[TM] ZrGeO4 (C2/m) (remark: doubtful: it includes the strain energy of another functional's geometry): formation energy = -2.5 eV/atom
[HSE06] Ti-Nb-Al compound Ti2NbAl3 (Cmmm): frequency of the lowest Γ-point optical mode (negative values denote imaginary frequencies) = 218.0 1/cm
[HSE06] VGe (P213), on the lattice of TaGe: mean density of states in a window of roughly ±0.2 eV centred on E_F = 0.413 states/eV per atom
[PBEsol] LaCuGa2Al (Imm2): v_L (polycrystal) = 4.963 km s⁻¹, transverse sound velocity v_t of the polycrystalline aggregate = 2.867 km s⁻¹, Θ_D (elastic) = 357.0 K
[r2SCAN] lithium iron fluoride (LiFeF6) (R-3), [0001]–[11-20] shear strain: +1.8%: frequency of the lowest Γ-point optical mode (negative values denote imaginary frequencies) = 109.7 1/cm
[PBEsol] Mg3ZnCd (Imm2), at 2 GPa (remark: without LO-TO splitting): maximum zone-center phonon frequency (no LO-TO splitting) = 294 1/cm
[optB88-vdW] At2Cd (R-3m), at 1.5 gigapascals: frequency of the lowest Γ-point optical mode (negative values denote imaginary frequencies) = 41.26 1/cm
[PBEsol] 2H delafossite copper aluminum dioxide, under biaxial strain of +2% in the (11-20) plane, other dimensions fixed: E(ε) − E(0) = 11.52 meV atom⁻¹, half-trace of the in-plane stress tensor (compression negative) = 9.597 GPa
[MACE-MPA-0 (machine-learned potential)] barium copper phosphide (BaCu2P4) (Fddd): formation energy = -0.3 eV/atom
[LDA] strontium iridium hydride (Sr2IrH5) (I4mm), uniaxial [001] strain of +3.6%, laterally clamped: E(ε) − E(0) = 5.216 meV atom⁻¹, σ (uniaxial, tension positive) = 3.488 GPa
[r2SCAN] B19 IrW, under biaxial strain of -2.25% in the (010) plane, other dimensions fixed: average nearest-neighbor distance = 2.675 Å, shortest Ir–neighbor distance in the first coordination shell = 2.675 Å, d_max from Ir to its first coordination shell = 2.766 Å
[HSE06] elemental ruthenium (Ru) (R-3m): mean density of states in a window of roughly ±0.2 eV centred on E_F = 0.669 states/eV per atom, mean Fermi speed = 6.713 10⁵ m/s